DFT results

gas-phase dissociation MoO2Cl2(OMe2)⁻ (in loosely held pieces) → MoOCl2(OMe2) + O⁻ by ωB97M-V//ωB97X-D3(BJ) (remark: not checked against measurements) -> dissociation energy at 0 K 6.43 eV
the gas-phase dissociation SiBr3I⁺ → SiBr3⁺ + I by ωB97M-V//ωB97X-D3(BJ) (remark: not checked against measurements) -> dissociation energy at 0 K 0.81 eV
gas-phase dissociation Nb(OEt)4⁻ → Nb(OEt)3⁻ + OEt by ωB97M-V//ωB97X-D3(BJ) (remark: not checked against measurements; a structure keeps a stray imaginary mode) -> dissociation energy at 0 K 4.39 eV
gas-phase dissociation MoMeF5⁺ (rearranged) → MoMeF4⁺ + F by ωB97M-V//ωB97X-D3(BJ) (remark: not checked against measurements; a ground state's spin is unsure) -> dissociation energy at 0 K 4.15 eV
the gas-phase dissociation ZrF4(py)⁻ → ZrF3(py)⁻ (rearranged) + F, py: pyridine by ωB97M-V//ωB97X-D3(BJ) (remark: not checked against measurements) -> dissociation energy at 0 K 5.93 eV
rearranged CuClBr⁺ → CuBr + Cl⁺ (gas phase) by ωB97M-V//ωB97X-D3(BJ) (remark: not checked against measurements; the double hybrid and the other functionals disagree) -> dissociation energy at 0 K 5.50 eV
the gas-phase dissociation Ge(OMe)2⁺ (rearranged) → Ge(OMe) + OCH3⁺ (rearranged) by ωB97M-V//ωB97X-D3(BJ) (remark: not checked against measurements) -> dissociation energy at 0 K 2.21 eV
dissociation of MoH2F3⁻ into MoHF3 and H⁻ in the gas phase by ωB97M-V//ωB97X-D3(BJ) (remark: not checked against measurements) -> dissociation energy at 0 K 3.18 eV
gas-phase dissociation BF3(SMe2)⁻ (in loosely held pieces) → BF2(SMe2) + F⁻ by ωB97M-V//ωB97X-D3(BJ) (remark: not checked against measurements) -> dissociation energy at 0 K 4.27 eV
CBr⁺ formation from gaseous CClBr⁺ by neutral loss of Cl by ωB97M-V//ωB97X-D3(BJ) (remark: not checked against measurements) -> dissociation energy at 0 K 3.14 eV
gas-phase dissociation Hf(NMe2)2(OEt)⁺ → Hf(NMe2)2 + OEt⁺ (rearranged) by ωB97M-V//ωB97X-D3(BJ) (remark: not checked against measurements) -> dissociation energy at 0 K 5.69 eV
gas-phase dissociation InPhCl2⁻ → InCl2 + Ph⁻ by ωB97M-V//ωB97X-D3(BJ) (remark: not checked against measurements) -> dissociation energy at 0 K 3.75 eV
ZnH(CF3)⁻(g) → ZnH⁻(g) + CF3(g) by ωB97M-V//ωB97X-D3(BJ) (remark: not checked against measurements) -> dissociation energy at 0 K 2.69 eV
gas-phase dissociation GeCl2(SMe2)⁻ (in loosely held pieces) → GeCl2⁻ + Me2S by ωB97M-V//ωB97X-D3(BJ) (remark: not checked against measurements) -> dissociation energy at 0 K 0.35 eV
gas-phase dissociation AlCl2(NHtBu)⁺ → AlCl(NHtBu) + Cl⁺ by ωB97M-V//ωB97X-D3(BJ) (remark: not checked against measurements) -> dissociation energy at 0 K 9.52 eV
dissociation of CoF3⁻ into CoF2 and F⁻ in the gas phase by ωB97M-V//ωB97X-D3(BJ) (remark: not checked against measurements) -> dissociation energy at 0 K 3.43 eV